First-principles data

We ran r²SCAN on fluor-topaz (Al2F2O4Si) (temp. 300 K) and found that its grain-interior phonon thermal conductivity parallel to a at 100 nm grain size is 13 W/(m·K), its intragranular κ_lat along the b axis (grain size 100 nm) is 12 W/(m·K) and its single-grain lattice thermal conductivity κl (c axis, 100 nm grain) is 14 W/(m·K).